DFT results

Mn substituting for Al at the Σ7 (321)[-111] symmetric tilt grain boundary in CsCl-type RuAl, 3.0 solute atoms per nm² by PBEsol + Landauer transport (remark: the same calculation in r2SCAN missed its lab check on pure metals' clean boundaries; the solute hardly binds there; the solute's site lies off the boundary plane; what a magnetic solute adds depends strongly on the functional; may not be converged) => spin-up resistance-area product 2.92 fΩ m², RA_↓ 2.99 fΩ m²
Mn at the Σ7(321)[-111] symmetric tilt GB in bcc Mo, substitutional at Mo site, 5.38 solute atoms/nm² by LDA + Landauer transport (remark: the same calculation in r2SCAN missed its lab check on pure metals' clean boundaries; the solute changed the boundary's structure; the functionals differ widely on the added resistance; what a magnetic solute adds depends strongly on the functional; the functionals differ on the solute's moment; may not be converged) => spin-up resistance-area product 1.72 fΩ m², RA_↓ 1.47 fΩ m²